Simulation summary

r2SCAN meta-GGA predicts that Ta5Mn (No. 65) has a DOS at the Fermi level (SOC included) of 0.98 per eV per atom and an atomisation energy per atom including spin-orbit effects of 6.77 eV atom⁻¹.
r2SCAN meta-GGA predicts that Ca2Ir2In (No. 71) has a DOS at the Fermi level (SOC included) of 0.49 per eV per atom.
r2SCAN meta-GGA gives ScMg2Au4Al (R-3m) a DOS at the Fermi level (SOC included) of 0.36 per eV per atom.
r2SCAN meta-GGA predicts that La5Sn3O (I4/mcm) has a DOS at the Fermi level (SOC included) of 0.47 per eV per atom.
r2SCAN meta-GGA predicts that Mg14VSn (No. 38) has a DOS at the Fermi level (SOC included) of 0.36 per eV per atom.
r2SCAN meta-GGA predicts that PaTc2Al (No. 123) has a DOS at the Fermi level (SOC included) of 0.81 per eV per atom.
r²SCAN+rVV10 gives SrAu2Sb2 (No. 129) a DOS at the Fermi level (SOC included) of 0.33 per eV per atom.
r2SCAN meta-GGA gives Zr2Ta4Zn3C3 (No. 15) a DOS at the Fermi level (SOC included) of 0.45 per eV per atom and an atomisation energy per atom including spin-orbit effects of 6.30 eV atom⁻¹.